Calculated properties

With RPBE, we obtain for the Σ11 (113) symmetric tilt grain boundary about the [1-10] axis in fluorite CoSi2, with Mg substituting for Co (GB solute coverage = 1.07 atoms nm⁻²) (remark: not checked against measurements) a segregation energy from the same sort of site in bulk CoSi2 (negative if bound) (most stable site) of -2.22 eV.